Relaxed structures from a DFT study of gaseous Mo(vtms)(CO)4; name: tetracarbonyl(vinyltrimethylsilane)molybdenum

They can include metastable forms and fragments. An ion may have rearranged or come apart. Learned potentials proposed many of the starting structures.

The anion of Mo(vtms)(CO)4 (9 C, 12 H, 1 Mo, 4 O and 1 Si atoms, charge -1, doublet), relaxed in ωB97X-D3(BJ):
27
pbc="F F F"
Mo -0.368 0.147 -1.957
C -0.014 1.894 -0.463
C 0.793 0.779 -0.086
Si 0.443 -0.318 1.351
C 0.355 -2.151 0.937
C -1.12 0.189 2.267
C 1.867 -0.148 2.589
H -0.935 2.115 0.087
H 0.452 2.772 -0.922
H 1.859 0.857 -0.342
H 1.246 -2.453 0.362
H 0.314 -2.762 1.856
H -0.526 -2.38 0.319
H -1.036 1.231 2.617
H -1.256 -0.456 3.152
H -2.025 0.107 1.649
H 2.823 -0.443 2.124
H 1.968 0.898 2.925
H 1.714 -0.783 3.479
C -0.841 -1.235 -3.311
O -1.145 -2.012 -4.123
C 1.361 0.464 -2.973
O 2.324 0.637 -3.59
C -1.261 1.585 -2.905
O -1.791 2.462 -3.457
C -2.085 -0.347 -1.011
O -3.117 -0.647 -0.574

The neutral form of Mo(vtms)(CO)3 (8 C, 12 H, 1 Mo, 3 O and 1 Si atoms, singlet), relaxed in ωB97X-D3(BJ):
25
pbc="F F F"
Mo -0.66 -0.798 -0.878
C -1.935 0.997 0.09
C -0.639 1.426 -0.154
Si 0.812 0.732 0.749
C 1.866 0.081 -0.673
C 0.129 -0.772 1.66
C 1.81 1.809 1.893
H -2.767 1.352 -0.525
H -2.224 0.565 1.053
H -0.479 2.081 -1.019
H 2.308 0.946 -1.193
H 1.354 -0.477 -1.505
H 2.672 -0.584 -0.332
H -0.531 -0.452 2.48
H 0.968 -1.342 2.089
H -0.468 -1.545 1.104
H 1.192 2.166 2.731
H 2.198 2.69 1.358
H 2.668 1.256 2.308
C -2.473 -1.515 -0.745
O -3.542 -1.944 -0.685
C -1.065 -0.338 -2.717
O -1.325 -0.04 -3.803
C -0.082 -2.621 -1.464
O 0.213 -3.671 -1.823

The cation of Mo(vtms)(CO)3 (8 C, 12 H, 1 Mo, 3 O and 1 Si atoms, charge +1, doublet), relaxed in ωB97X-D3(BJ):
25
pbc="F F F"
Mo -0.589 -0.737 -0.941
C -2.047 0.738 0.321
C -0.822 1.321 0.072
Si 0.779 0.732 0.823
C 1.781 0.504 -0.755
C 0.377 -1.027 1.426
C 1.618 1.715 2.138
H -2.949 1.064 -0.207
H -2.225 0.135 1.218
H -0.777 2.104 -0.697
H 2.06 1.502 -1.129
H 1.283 0.047 -1.654
H 2.694 -0.087 -0.596
H -0.222 -0.977 2.348
H 1.343 -1.5 1.664
H -0.162 -1.812 0.829
H 0.979 1.803 3.029
H 1.839 2.731 1.775
H 2.567 1.242 2.436
C -2.28 -1.729 -0.717
O -3.259 -2.301 -0.585
C -1.279 -0.072 -2.732
O -1.693 0.309 -3.717
C 0.278 -2.403 -1.908
O 0.706 -3.302 -2.441

The anion of Mo(vtms)(CO)3 (8 C, 12 H, 1 Mo, 3 O and 1 Si atoms, charge -1, doublet), relaxed in ωB97X-D3(BJ):
25
pbc="F F F"
Mo -1.282 -0.35 1.244
C 0.869 -0.431 1.932
C 0.79 0.619 0.953
Si 0.879 0.164 -0.805
C -0.093 -1.452 -1.013
C 2.621 -0.266 -1.42
C 0.243 1.481 -1.984
H 1.05 -0.181 2.983
H 1.302 -1.4 1.637
H 0.838 1.663 1.277
H -1.113 -1.535 -0.563
H 0.493 -2.314 -0.66
H -0.287 -1.596 -2.089
H 3.09 -1.013 -0.759
H 3.264 0.631 -1.422
H 2.605 -0.676 -2.446
H -0.827 1.687 -1.84
H 0.792 2.424 -1.825
H 0.407 1.171 -3.03
C -3.011 -1.312 1.131
O -4.051 -1.842 1.052
C -2.058 1.259 0.519
O -2.532 2.265 0.16
C -1.827 0.294 2.963
O -2.161 0.71 4.005
